{"compound": "NaWO3", "space_group": "Pm-3m", "system": "temperature: 1200", "method": "PET-MAD corrected by r2SCAN", "mean CLTE, 300 K to 1200 K (MD, DFT-corrected potential) [10⁻⁶/K]": 9.0, "difference between the largest and smallest axial thermal expansion coefficients over 300–1200 K from molecular dynamics with a DFT-corrected potential [10⁻⁶/K]": 0.0, "magnitude of the mean linear thermal expansion coefficient from 300 to 1200 K [10⁻⁶/K]": 9.0}
{"compound": "BaAl2O4", "space_group": "P6322", "system": "temperature: 1200", "method": "PET-MAD corrected by r2SCAN", "mean CLTE, 300 K to 1200 K (MD, DFT-corrected potential) [10⁻⁶/K]": 9.5, "difference between the largest and smallest axial thermal expansion coefficients over 300–1200 K from molecular dynamics with a DFT-corrected potential [10⁻⁶/K]": 5.8, "magnitude of the mean linear thermal expansion coefficient from 300 to 1200 K [10⁻⁶/K]": 9.5}
{"compound": "tetragonal O12SiTa4", "space_group": "#82", "system": "temperature: 1200", "method": "PET-MAD corrected by r2SCAN", "mean CLTE, 300 K to 1200 K (MD, DFT-corrected potential) [10⁻⁶/K]": 4.1, "difference between the largest and smallest axial thermal expansion coefficients over 300–1200 K from molecular dynamics with a DFT-corrected potential [10⁻⁶/K]": 2.7, "magnitude of the mean linear thermal expansion coefficient from 300 to 1200 K [10⁻⁶/K]": 4.1}
{"compound": "zircon-type neodymium vanadate", "method": "PET-OMat corrected by r2SCAN, by classical dynamics", "mean CLTE, 300 K to 1200 K (MD, DFT-corrected potential) [10⁻⁶/K]": 5.7}
{"compound": "tetragonal lanthanum samarium niobium oxide LaSm2Nb3O12", "space_group": "#141", "system": "temperature: 1200", "method": "PET-OMat corrected by r2SCAN, by classical dynamics", "mean CLTE, 300 K to 1200 K (MD, DFT-corrected potential) [10⁻⁶/K]": 4.9}
{"compound": "TlTaO3", "space_group": "Fd-3m", "system": "temperature: 1200", "method": "PET-MAD corrected by r2SCAN", "mean CLTE, 300 K to 1200 K (MD, DFT-corrected potential) [10⁻⁶/K]": 8.6, "difference between the largest and smallest axial thermal expansion coefficients over 300–1200 K from molecular dynamics with a DFT-corrected potential [10⁻⁶/K]": 0.0, "magnitude of the mean linear thermal expansion coefficient from 300 to 1200 K [10⁻⁶/K]": 8.6}
{"compound": "triclinic yttrium copper tungsten oxide YCuW2O8", "space_group": "#2", "system": "temperature: 1200", "method": "PET-MAD corrected by r2SCAN, by classical dynamics", "mean CLTE, 300 K to 1200 K (MD, DFT-corrected potential) [10⁻⁶/K]": 8.0}
{"compound": "orthorhombic tantalum vanadium oxide TaVO5", "space_group": "#63", "system": "temperature: 1200", "method": "PET-MAD corrected by r2SCAN", "mean CLTE, 300 K to 1200 K (MD, DFT-corrected potential) [10⁻⁶/K]": -2.8, "difference between the largest and smallest axial thermal expansion coefficients over 300–1200 K from molecular dynamics with a DFT-corrected potential [10⁻⁶/K]": 5.7, "magnitude of the mean linear thermal expansion coefficient from 300 to 1200 K [10⁻⁶/K]": 2.8}
{"compound": "UO3", "space_group": "Pnma", "system": "temperature: 1200", "method": "PET-OMat corrected by r2SCAN", "mean CLTE, 300 K to 1200 K (MD, DFT-corrected potential) [10⁻⁶/K]": -3.3, "magnitude of the mean linear thermal expansion coefficient from 300 to 1200 K [10⁻⁶/K]": 3.3}
{"compound": "rhombohedral terbium orthoborate", "space_group": "#167", "system": "temperature: 1200", "method": "PET-OMat corrected by r2SCAN", "mean CLTE, 300 K to 1200 K (MD, DFT-corrected potential) [10⁻⁶/K]": 11.8, "magnitude of the mean linear thermal expansion coefficient from 300 to 1200 K [10⁻⁶/K]": 11.8}
{"compound": "rhombohedral KrO6Si3", "space_group": "#166", "system": "temperature: 1200", "method": "PET-MAD corrected by r2SCAN", "mean CLTE, 300 K to 1200 K (MD, DFT-corrected potential) [10⁻⁶/K]": -0.6, "difference between the largest and smallest axial thermal expansion coefficients over 300–1200 K from molecular dynamics with a DFT-corrected potential [10⁻⁶/K]": 0.7, "magnitude of the mean linear thermal expansion coefficient from 300 to 1200 K [10⁻⁶/K]": 0.6}
{"compound": "layered perovskite La2Li2O10Ti3", "method": "PET-MAD corrected by r2SCAN", "mean CLTE, 300 K to 1200 K (MD, DFT-corrected potential) [10⁻⁶/K]": 14.9, "magnitude of the mean linear thermal expansion coefficient from 300 to 1200 K [10⁻⁶/K]": 14.9}